Simulation summary

| Crystal | Symmetry | Case | Theory | Remark | Resonance frequency for phonon scattering [THz] |
|---|---|---|---|---|---|
| 4H-silicon carbide | P6₃mc | Nb replacing Si (Nb_Si), 4H polytype, quasi-cubic (k) Si site, charge +1 | PBEsol (partly with r2SCAN force constants) + T-matrix | not checked against measurements; the defect's scattering is probably a little low; a weak resonance can come from the cell's size; from a small supercell, whose images affect the defect strongly | 4.3 |